At the DFT-PBEsol level, the band of the O-H stretch of weakly hydrogen-bonded OH bonded to Si (the lower in wavenumber of 2 such; one mode per cell) at the reacting site before the step O-H* + Hf(MeCp)2Me(OMe) → O-Hf(MeCp)2(OMe)* + CH4 on α-cristobalite SiO2(101) with a single-silanol density of 4.9 nm⁻² (1.6 nm² cell) (remark: such values missed their lab check in r2SCAN+rVV10) shows a harmonic wavenumber of 3493 cm-1.